First-principles data

compound & space group & system & experiment & theory & remark & result \\
\hline
orthorhombic Sr₂ZnSbAs & Cmc2₁ & - & - & r2SCAN meta-GGA & - & calculated direct band gap 1.120 eV \\
trigonal In₃Ga₃N₅As & P3m1 & - & - & DFT (PBEsol) & - & calculated band gap 0.00 eV \\
monoclinic Cs₂NiPdCoS₄ & C2/m & - & - & DFT (PBEsol) & - & longitudinal wave velocity of the polycrystalline aggregate 2.755 km s⁻¹; isotropic aggregate VS 1.351 km s⁻¹; Debye temperature from elastic constants 156.0 K \\
tetragonal Pt₅Ag & P4/mmm & - & - & HSE06 hybrid DFT & doubtful & mean density of states in a window of roughly ±0.2 eV centred on EF 0.899 states/eV per atom \\
rhombohedral In₄Al₃As₂Sb₅ & R3m & uniaxial [0001] strain of +1% & - & MACE-MPA-0 (machine-learned potential) & - & min. optical phonon freq. at Γ (imag. as negative) 21.83 cm^-1 \\
orthorhombic GeSi₉ & Imm2 & - & - & PET-OMAD-S (machine-learned potential) & - & G_VRH 49.35 GPa; Young's modulus (Voigt–Reuss–Hill average) 124.2 GPa; polycrystalline Poisson's ratio ν (Hill average) 0.258; empirically predicted hardness HV 7.452 GPa; longitudinal wave velocity of the polycrystalline aggregate 7.534 km s⁻¹; isotropic aggregate VS 4.302 km s⁻¹ \\
tetragonal LaCuSn₃ & I4mm & - & - & r2SCAN meta-GGA & - & ΔEf -0.36 eV per atom \\
MgZnSSe & Pmm2 & +1% biaxial strain in the (001) plane & - & PBEsol on HSE06 bands + SOC & - & directionally averaged electron mobility at 300 K 329.9 cm²/Vs; mean electron mobility in the plane of strain at 300 K 328.8 cm²/Vs; electron mobility μ⊥ (perpendicular to the strained plane, T = 300 K) 332.2 cm²/Vs; μh (300 K, directional average) 27.49 cm²/Vs; average μh in the strain plane at 300 K 30.25 cm²/Vs; hole mobility perpendicular to the strained plane at 300 K 21.96 cm²/Vs \\
Ba2IrNiO6 & Fm-3m & +3% biaxial strain in the (001) plane & - & r²SCAN+rVV10 & - & maximum local spin moment 1.753 μB; energy difference ΔE with respect to the unstrained lattice 15.66 meV/atom; ⟨σ∥⟩ (tension positive) 6.145 GPa \\
orthorhombic ZnP₂ & Pna2₁ & - & - & PET-MAD-S 1.6 (machine-learned potential) & - & min. optical phonon freq. at Γ (imag. as negative) 84.15 cm^-1 \\
orthorhombic LaYMo₂N₆ & Amm2 & - & - & DFT (PBEsol) & - & calculated direct band gap 1.021 eV \\
monoclinic RbC₂N₂Br & C2/m & - & - & DFT (PBEsol) & - & cell volume per atom 28.5 Å³/atom \\
CoPt2Ni & P2/m & +1.2% biaxial strain in the (001) plane & - & DFT (PBEsol) & - & min. optical phonon freq. at Γ (imag. as negative) 74.21 cm^-1 \\
enargite-type Cu₃PS₄ & - & -0.5% equibiaxial strain in (010) & - & DFT (PBEsol) & doubtful & εs 11.4 \\
trigonal Sn₃WS₆Se₂ & P3m1 & - & - & HSE06 hybrid DFT & - & calculated band gap 0.00 eV \\
TaNb2S6H3 & Cm & on the lattice of TaNb2Se6H3 & - & rVV10 & - & min. optical phonon freq. at Γ (imag. as negative) 129.3 cm^-1 \\
trigonal PtCu₂ & P-3m1 & - & - & DFT (PBEsol) & without LO-TO splitting & highest optical phonon frequency at Γ 251 cm^-1 \\
triclinic NbN₂F₄ & P-1 & - & - & r²SCAN+D3(BJ) & without LO-TO splitting & highest optical phonon frequency at Γ 2418 cm^-1 \\
orthorhombic Si₄C₃Ge & Pmm2 & +2% equibiaxial strain in (001), other strain components zero & - & HSE06 hybrid DFT & - & min. optical phonon freq. at Γ (imag. as negative) 139.9 cm^-1 \\
rhombohedral Lu₂OSeF₂ & R-3m & - & - & r²SCAN+rVV10 & - & cell volume per atom 14.6 Å³/atom \\
tetragonal K₂AgSbO₄ & I-4 & +2% equibiaxial strain in (001), other strain components zero & - & HSE06 hybrid DFT & - & calculated direct band gap 2.593 eV; energy difference ΔE with respect to the unstrained lattice 4.450 meV/atom; ⟨σ∥⟩ (tension positive) 1.780 GPa \\
tetragonal TiNbVBi & I4/mmm & - & - & HSE06 hybrid DFT & - & min. optical phonon freq. at Γ (imag. as negative) 83.83 cm^-1 \\
HfPt2O6 & P-31m & - & - & AM05+U & doubtful & me* 0.81 m0 \\
hexagonal ScTi₅ & P-62m & - & - & r²SCAN+SOC & - & cell volume per atom 18.3 Å³/atom \\
Heusler TaNi₂Al & - & +1% equibiaxial strain in (001), other strain components zero & unstrained TaNi2Al (Heusler, Fm-3m): band gap 0 eV (a metal, no gap) & HSE06 hybrid DFT & - & calculated band gap 0.00 eV \\
monoclinic K₃TlIn₂I₆ & Cm & - & - & HSE06 hybrid DFT & - & theoretical density 4.005 g cm⁻³; avg. NN distance rNN 3.550 Å; a-axis lattice constant 8.515 Å; unit-cell edge length b 14.75 Å; cell parameter along the c axis 9.122 Å; lattice parameter β (conventional cell) 108.1 degrees \\
alpha-ThSi2-type LaSi₂ & I4₁/amd & - & - & r2SCAN meta-GGA & - & cell volume per atom 21.9 Å³/atom \\
rhombohedral Ti₄WMo₃C₄ & R3m & - & - & DFT (PBEsol) & without LO-TO splitting & highest optical phonon frequency at Γ 726 cm^-1 \\
trigonal Ta₂W₂MoN₅ & P3m1 & ε = +2.4% along [0001], all other strain components zero & - & DFT (PBEsol) & - & mean density of states in a window of roughly ±0.2 eV centred on EF 0.423 states/eV per atom; energy difference ΔE with respect to the unstrained lattice 12.88 meV/atom; applied uniaxial stress (σ > 0 for tension) 16.68 GPa \\
rhombohedral RbMgP₃O₆ & R3 & - & - & DFT (PBEsol) & - & calculated direct band gap 3.996 eV \\
cubic Mg₃Er & Fm-3m & - & - & DFT (PBEsol) & - & net magnetic moment μ 0.62 Bohr magnetons per atom \\
SnPb2Se3 & P-3m1 & - & - & r2SCAN meta-GGA & - & ΔEf -0.59 eV per atom \\